| Crystal | System | Functional | Remark | Result |
|---|---|---|---|---|
| amorphous Al2O3 with 7.2 OH/nm² | reaction O-H* + Mo(PhEt)2 → O-Mo(PhEt)(PhEt·H)* (Mo(PhEt)2 = bis(ethylbenzene)molybdenum) at a full inhibitor layer of ethanol (bound by EtOH + OH* → C2H5O* + H2O; 5.4 per nm²), 1.11 nm² surface unit cell | HSE06-D3(BJ)//r2SCAN+rVV10 | not checked against measurements; a spectator ligand has slipped on or left its metal; from a constrained structure, not a true saddle; one patch of a glass that a learned potential made; the slab has a lower form | ΔETS (vs. separated reactants) 2.87 eV; ETS(inhibited) − ETS(uninhibited), each at its best site 2.51 eV |
| amorphous HfO2 with 6.7 OH/nm² | reaction O-[C4H12NSi]* + HfCpCl3 → O-Hf(C5H5)Cl2* + [C4H12NSi]Cl (HfCpCl3 = trichloro(cyclopentadienyl)hafnium) at a full inhibitor layer of bis(dimethylamino)dimethylsilane (bound by SiMe2(NMe2)2 + H* → SiC4H12N* + C2H7N; 1.7 per nm²), 1.19 nm² surface unit cell | rev-vdW-DF2//r2SCAN+rVV10 | not checked against measurements; an unconfirmed saddle; one patch of a glass that a learned potential made | ΔETS (vs. separated reactants) 1.55 eV; barrier height measured from the adsorbed state 2.04 eV |
| amorphous SiO2 with 4.1 OH/nm² | reaction O-H* + WF6 → O-WF5* + HF at a full inhibitor layer of (dimethylamino)trimethylsilane (bound by SiMe3(NMe2) + H* → SiC3H9* + C2H7N; 2.8 per nm²), less one molecule per cell,, 1.45 nm² surface unit cell | r2SCAN+rVV10 | not checked against measurements; one patch of a glass that a learned potential made; the slab has a lower form | ΔETS (vs. separated reactants) 0.56 eV; barrier height measured from the adsorbed state 0.97 eV; ETS(inhibited) − ETS(uninhibited), each at its best site 0.61 eV; energy of the adsorbed products relative to the separated reactants 0.00 eV; ΔEr for non-interacting reactants going to non-interacting products 0.14 eV |
| amorphous Si44O66 (SiOₓ, x = 1.5) | reaction Si-O + H2O → Si-OH + H-O of one molecule with one Si-O bond, site selected as typical, Si–O distance 1.63 Å, first shell of 4 O for the attacked Si and 2 Si for the leaving O, Si–O–Si = 156° | r2SCAN on r2SCAN+rVV10 geometries | barely checked against measurements; the glass is a bond-switching model; probably about 0.2 eV too low, to judge by coupled cluster on molecules | reaction barrier measured from the free molecule and the empty glass 1.50 eV; reaction barrier measured from the molecule's most stable state beside the bond 1.77 eV |
| amorphous Si3N4 surface with 4.3 NH2 nm⁻² and 4.3 NH nm⁻² | reaction N-H* + Mo(MeCp)(CO)2(NO) → N-Mo(CO)2(NO)* + MeCpH (Mo(MeCp)(CO)2(NO) = dicarbonyl(methylcyclopentadienyl)(nitrosyl)molybdenum) at a full inhibitor layer of acetylacetone (enol) (bound by Hacac + NH2* → C5H7O2* + NH3; 3.4 per nm²), less one molecule per cell,, 1.16 nm² surface unit cell | HSE06-D3(BJ)//r2SCAN+rVV10 | not checked against measurements; an unconfirmed saddle; its edge-sharing tetrahedra may be unusually reactive; one patch of a glass that a learned potential made; the slab has a lower form | ΔETS (vs. separated reactants) 1.88 eV; barrier height measured from the adsorbed state 2.72 eV; ETS(inhibited) − ETS(uninhibited), each at its best site 1.40 eV |
| amorphous TiO2 with 4.1 OH/nm² | reaction [C2H3O2]* + Ru(tmm)(CO)3 → [C2H3O2]Ru(tmm)(CO)2* + CO (Ru(tmm)(CO)3 = tricarbonyl(trimethylenemethane)ruthenium) at a full inhibitor layer of acetic acid (bound by AcOH + OH* → C2H3O2* + H2O; 4.1 per nm²), 1.46 nm² surface unit cell | ωB97M-V//r2SCAN+rVV10 | not checked against measurements; an unconfirmed saddle; one patch of a glass that a learned potential made | ΔETS (vs. separated reactants) 0.96 eV; barrier height measured from the adsorbed state 1.81 eV |
| clean (0001) surface of ruthenium | reaction C6H13S* + H2 → HexSH + H* at a full inhibitor layer of hexanethiol (bound by HexSH → C6H13S* + ½ H2; 5.7 per nm²), 1.57 nm² surface unit cell | optB88-vdW//r2SCAN+rVV10 | r2SCAN+rVV10 missed its lab check on layers' densities and losses; a higher saddle may lie on the way; a lower path may exist | ΔETS (vs. separated reactants) 1.06 eV; largest barrier from a minimum on the path itself 0.98 eV |
| bare TiN(100) | reaction MoF6 → MoF5* + F* at a full inhibitor layer of butylphosphonic acid (bound by BuPO3H2 → PC4H10O3* + ½ H2; 5.6 per nm²), 1.78 nm² cell | r2SCAN+rVV10 | not checked against measurements; from a constrained structure, not a true saddle; its electronic state is in doubt | ΔETS (vs. separated reactants) 4.90 eV; ETS(inhibited) − ETS(uninhibited), each at its best site 9.47 eV |